First-principles data

Ba6NiAg2 (P21/c, #14) | r²SCAN+rVV10 | E_f -0.07 eV/atom
TaNb2Au (Cmmm, #65) | r²SCAN | E_f -0.12 eV/atom
CaTe (F-43m), (210) surface | r²SCAN (remark: perhaps lowered by a distortion) | surface formation energy 0.48 J/m²
ZnN4H8Cl2 (C2/m, #12) | HSE06 | theoretical minimum direct band gap 6.57 eV